Computed values

TaFeB [P-62m]; r2SCAN meta-GGA; mean on-site interatomic force constant (IFC) for Ta 308 N/m; mean on-site interatomic force constant (IFC) for Fe 241 N/m; mean on-site interatomic force constant (IFC) for B 186 N/m